[r2SCAN meta-GGA] 2H-aluminum monophosphide: ρ = 2.34 g/cm3, decomposition energy (negative if stable) = 5 meV/atom, E_coh per atom = 4.23 eV per atom [measured: AlP (F-43m): cohesive energy = 193 kcal/mol (four-coordinate structure); AlP (cubic, F-43m): density = 2.4 g/cm³ (300 K)]